DFT results

SnZnSe2, sheet, +2.4% biaxial strain in its plane
functional: r2SCAN meta-GGA
remark: doubtful
valence band maximum below the vacuum level: 5.7 eV

ordered BiOCl0.5Br0.5, two-dimensional (2D) nanosheet, biaxial in-plane strain ε = +2%
functional: DFT (PBEsol)
remark: doubtful
valence band maximum below the vacuum level: 7.4 eV

GeSc2Se4, two-dimensional (2D) nanosheet
functional: r2SCAN+rVV10
remark: doubtful
valence band maximum below the vacuum level: 5.3 eV

GeSb2Te4, two-dimensional (2D) nanosheet, uniaxial strain of +2% parallel to the shortest primitive vector
functional: DFT (PBEsol)
remark: doubtful
valence band maximum below the vacuum level: 5.1 eV

Pb2SSe, sheet, +0.8% biaxial strain in its plane
functional: r2SCAN meta-GGA
remark: doubtful
valence band maximum below the vacuum level: 4.6 eV

ordered MoSSe0.5Te0.5, two-dimensional (2D) nanosheet, biaxial in-plane strain ε = +0.8%
functional: HSE12s
remark: doubtful
valence band maximum below the vacuum level: 6.1 eV

GaB3N2P2, sheet
functional: HSE06 hybrid DFT
remark: doubtful
valence band maximum below the vacuum level: 5.8 eV

WMoS3Te, sheet, +3.2% biaxial strain in its plane
functional: optB88-vdW
remark: doubtful
valence band maximum below the vacuum level: 5.9 eV

BiInSnTe4, two-dimensional (2D) nanosheet, uniaxial strain of +1% parallel to the shortest primitive vector
functional: HSEsol
remark: doubtful
valence band maximum below the vacuum level: 5.0 eV

SnS2, two-dimensional (2D) nanosheet, biaxial in-plane strain ε = +1.2%
functional: DFT-LDA
valence band maximum below the vacuum level: 7.0 eV

PbI2, two-dimensional (2D) nanosheet, biaxial in-plane strain ε = -1%
functional: DFT (PBEsol)
valence band maximum below the vacuum level: 6.3 eV

ordered SnSe0.75Te0.25, two-dimensional (2D) nanosheet
functional: HSE12s
valence band maximum below the vacuum level: 4.6 eV